Simulation summary

At the rev-vdW-DF2 level, K2CdGeS4 in I-4 shows a mean electron mass of 0.34 m_e.
At the rVV10 level, La2SeO5 in Aem2 shows a mean electron mass of 2.51 m_e.
According to r2SCAN, YSc₂In₂N₅ in I4/mmm has a mean electron mass of 0.38 m_e.
At the MS2 level, Cs2CaI4 in I4/mmm shows a mean electron mass of 0.61 m_e.
According to LDA, Rb₂PdH₂ in I4/mmm has a mean electron mass of 0.29 m_e.
According to HSE06+D3(BJ), Ti₃SO₅ in P31m (remark: doubtful) has a mean electron mass of 1.69 m_e.
According to WC, SrV₂O₆ in C2/m (remark: doubtful) has a mean electron mass of 1.98 m_e.
At the r2SCAN level, LiNbOsPb in F-43m shows a mean electron mass of 0.42 m_e.
At the r2SCAN level, Cs₂KOI in P4/mmm shows a mean electron mass of 0.40 m_e.
At the TASK level, HgZn₂S₂Te in P3m1 shows a mean electron mass of 0.16 m_e.
At the r2SCAN level, CuLu₃Sb₂Te₂ in P-4m2 shows a mean electron mass of 1.06 m_e.
According to LDA, Zr₄Rh₄BiSb₃ in P-43m has a mean electron mass of 1.71 m_e.
At the r2SCAN level, ordered SnS₀.₂Se₀.₄Te₀.₄ in R3m (remark: doubtful: the gap is so narrow that the bands may be inverted) shows a mean electron mass of 0.16 m_e.
According to LDA, ordered Mg₀.₅Zn₀.₅KF₃ in Fm-3m has a mean electron mass of 0.50 m_e.
At the PBEsol level, NaLiPbGeS₄ in I-4 shows a mean electron mass of 0.42 m_e.
At the PBEsol level, BeZnSi₂SbP₃ in P1 shows a mean electron mass of 0.31 m_e.